{"compound": "ZnIn2GeN4", "space_group": "I-42m", "method": "SevenNet-l3i5 (machine-learned potential)", "formation energy per atom [eV/atom]": -0.05}
{"compound": "monoclinic Ru2RhAl", "space_group": "P2/m, #10", "method": "GGA-PBEsol", "formation energy per atom [eV/atom]": -0.21}
{"compound": "monoclinic Na2Al2STeSe2", "space_group": "C2, #5", "method": "HSE", "remark": "doubtful: it includes the strain energy of another functional's geometry", "formation energy per atom [eV/atom]": -1.13}
{"compound": "trigonal Nb2SbAu9", "space_group": "P-3m1, #164", "method": "r²SCAN", "remark": "doubtful: a missing or small moment may come from starting with too little spin, or none", "formation energy per atom [eV/atom]": 0.16}
{"compound": "tetragonal Hf3TaC4", "space_group": "I4/mmm, #139", "method": "r²SCAN+SOC", "formation energy per atom [eV/atom]": -1.07}
{"compound": "Cd2HgZnTe4", "space_group": "R3m", "method": "optB88-vdW", "remark": "doubtful: it includes the strain energy of another functional's geometry", "formation energy per atom [eV/atom]": -0.32}
{"compound": "hexagonal Ta3Ru2In3", "space_group": "P-62m, #189", "method": "DFT-LDA", "formation energy per atom [eV/atom]": -0.07}
{"compound": "Ti2Au2In3Ga", "space_group": "Fmmm", "method": "PET-MAD-S 1.6 (machine-learned potential)", "formation energy per atom [eV/atom]": -0.28}
{"compound": "rhombohedral GaSbO3", "space_group": "R3m, #160", "method": "GGA-PBEsol", "formation energy per atom [eV/atom]": -1.54}
{"compound": "AgGa2SbSe2", "space_group": "I-4m2", "method": "GGA-PBEsol", "formation energy per atom [eV/atom]": -0.26}
{"compound": "tetragonal Mg4Co", "space_group": "I4/m, #87", "method": "WC", "formation energy per atom [eV/atom]": 0.09}
{"compound": "Na2LiSb", "space_group": "F-43m", "method": "MACE-MPA-0 (machine-learned potential)", "formation energy per atom [eV/atom]": -0.47}
{"compound": "trigonal Ca2GeS3", "space_group": "P-3m1, #164", "method": "PET-MAD-S 1.6 (machine-learned potential)", "formation energy per atom [eV/atom]": -1.69}
{"compound": "hexagonal Mg4PtAgGe2", "space_group": "P-6m2, #187", "method": "optB86b-vdW", "remark": "doubtful: it includes the strain energy of another functional's geometry", "formation energy per atom [eV/atom]": -0.28}
{"compound": "monoclinic Au6Sb3Te2Se", "space_group": "Cm, #8", "method": "GGA-PBEsol", "formation energy per atom [eV/atom]": -0.04}
{"compound": "tetragonal Fe2RuAl3", "space_group": "P4/mmm, #123", "method": "SevenNet-l3i5 (machine-learned potential)", "formation energy per atom [eV/atom]": -0.48}
{"compound": "trigonal Zn2Ga", "space_group": "P-3m1, #164", "method": "HSE", "remark": "doubtful: it includes the strain energy of another functional's geometry", "formation energy per atom [eV/atom]": 0.04}
{"compound": "Au4Cu2Ga", "space_group": "I4/mmm", "method": "GGA-PBEsol", "formation energy per atom [eV/atom]": -0.05}
{"compound": "tetragonal CuCd2GaTe4", "space_group": "I-42m, #121", "method": "HSE", "remark": "doubtful: it includes the strain energy of another functional's geometry", "formation energy per atom [eV/atom]": -0.49}
{"compound": "orthorhombic TaGe", "space_group": "Pnma, #62", "method": "SevenNet-l3i5 (machine-learned potential)", "formation energy per atom [eV/atom]": -0.15}
{"compound": "Sc2RuCd2", "space_group": "I4/mmm", "method": "PET-OMat-S (machine-learned potential)", "formation energy per atom [eV/atom]": -0.42}
{"compound": "tetragonal Sc2MnAuC", "space_group": "P4/mmm, #123", "method": "GGA-PBEsol", "remark": "not the ground state", "formation energy per atom [eV/atom]": -0.56}
{"compound": "monoclinic La3Y3InGa2Ge3", "space_group": "C2, #5", "method": "HSE", "formation energy per atom [eV/atom]": -0.83}
{"compound": "L12 NiAu3", "space_group": "Pm-3m, #221", "method": "HSE", "remark": "doubtful: it includes the strain energy of another functional's geometry", "formation energy per atom [eV/atom]": 0.14}